Computed values

Compound, Symmetry, System, Functional, Remark, Result
Mn6FeCu, Pm-3, -, GGA-PBEsol, doubtful, density of states within about 0.4 eV of the Fermi level 1.491 states/eV per atom
C15b ZrNi5, -, "silver-for-nickel substitution (16-fold site), 5% Ag-doped", GGA-PBEsol, doubtful, density of states within about 0.4 eV of the Fermi level 1.001 states/eV per atom; spin polarisation near the Fermi level -5.01 %; net spin moment of the cell 0.553 μB
Ti3Ni4, R-3, "copper-for-nickel substitution (12-fold site), sublattice concentration 1/16", r²SCAN, "doubtful: the average over energy may be far from the value at the Fermi level itself, and can even change the other way", density of states within about 0.4 eV of the Fermi level 0.808 states/eV per atom
beta-titanium trichloride, -, "neutral chlorine self-interstitial, periodic cell with 24 atoms", PBE+D3(BJ), doubtful, density of states within about 0.4 eV of the Fermi level 0.342 states/eV per atom; net spin moment of the cell 0.000 μB
ordered Hf0.2Ti0.8N, R-3m, "neutral hydrogen interstitial, periodic cell with 40 atoms", GGA-PBEsol, -, density of states within about 0.4 eV of the Fermi level 0.370 states/eV per atom
copper gallium sulfide, Cm, "magnesium-for-copper substitution, doped with 11.1% magnesium and biaxially strained by -1% in the (10-10) plane", GGA-PBE, -, density of states within about 0.4 eV of the Fermi level 0.179 states/eV per atom
Sr2NbTiO6, P4/mmm, -, GGA-PBE, -, density of states within about 0.4 eV of the Fermi level 0.210 states/eV per atom
In5Bi, R-3m, -, GGA-PBE, -, density of states within about 0.4 eV of the Fermi level 0.403 states/eV per atom